Calculations on neutral O_i in trigonal ZrTi2Sn2S10 (P3m1) (45-atom simulation cell, with respect to the elemental phases) with MACE-MPA-0+D3(BJ) (machine-learned potential) yield a formation enthalpy of -1.41 eV.
Calculations on neutral H_i in monoclinic NiB (C2/c) (boron-rich, 32 atoms/cell) with PET-OMAD-S (machine-learned potential) yield a formation enthalpy of 1.13 eV.